At the r2SCAN level, the (10-12) surface of Na3Li3ZnO4 (P63mc) (remark: may be polar) shows a surface energy of 0.8 J m⁻². According to r2SCAN, the (012) facet of HfZrO (No. 14) has a surface energy of 2.1 J m⁻². According to r2SCAN, the (10-13) facet of wurtzite AlP (No. 186) has a surface energy of 1.2 J m⁻². According to r2SCAN, the (10-11) facet of Ca₂Y₆SbSe₇ (No. 194) has a surface energy of 0.9 J m⁻².